When thermal ALD of NiSi films on a (111)-oriented, Ni/Si-terminated NiSi substrate by successive exposures to Ni(1,4-diisopropyl-1,4-diazabutadiene)2 and SiH₄ (doses: 10 Pa for 2 s then 100 Pa for 10 s, with 5 s purges, iPr-dad: 1,4-diisopropyl-1,4-diazabutadiene) is calculated with a mean-field microkinetic model on optB88-vdW//rev-vdW-DF2 (worse than guessing on published processes) (remark: this model missed its lab check; growth from the precursor alone may be false; the model has no sink for the precursor's carbon, so any that stays limits growth; no growth of NiSi, with solid SiC favoured; that may be false, as this functional puts deposition too far uphill), the net GPC (Ni, 400 °C) is 0.00 atoms/nm² and the net GPC (Si, 400 °C) is 0.00 atoms/nm². We ran a mean-field microkinetic model on optB88-vdW//rev-vdW-DF2 (worse than guessing on published processes) on ABC-type thermal ALD of NiSi₂ (A = Ni(Me-amd)2, B = Si₂Cl₆, C = H₂) on NiSi₂(111) with Si termination (doses: 10 Pa for 2 s then 100 Pa for 10 s then 100 Pa for 10 s, with 5 s purges, Me-amd: N,N'-dimethylacetamidinate) (remark: this model missed its lab check; growth from the precursor alone may be false; the precursor already loosens a ligand as it lands; the model has no sink for the precursor's carbon, so any that stays limits growth; saturation is unsure, as dense layers rebuild the surface; self-limited growth, off the film's composition, with solid C favoured) and found that its net GPC (Ni, 300 °C) is 1.3 atoms/nm² and its net GPC (Si, 300 °C) is 0.054 atoms/nm². When the Ni(CH₂CHCH₂)₂/Si₃H₈ thermal ALD process for Ni₂Si on Ni-terminated δ-Ni₂Si(100) (indexed with b < a < c) (doses: 10 Pa for 2 s then 100 Pa for 10 s, with 5 s purges) is calculated with a mean-field microkinetic model on rev-vdW-DF2 (worse than guessing on published processes) (remark: this model missed its lab check; growth from the precursor alone may be false; the precursor already loosens a ligand as it lands; the model has no sink for the precursor's carbon, so any that stays limits growth; saturation is unsure, as dense layers rebuild the surface; unlimited, CVD-like growth from an endless supply of gas, off the film's composition, with solid C favoured; the amount may depend on the film's assumed reach), the net GPC (Ni, 200 °C) is 48 atoms/nm², the net GPC (Si, 200 °C) is 95 atoms/nm², the net GPC (Ni, 300 °C) is 670 atoms/nm² and the net GPC (Si, 300 °C) is 1300 atoms/nm².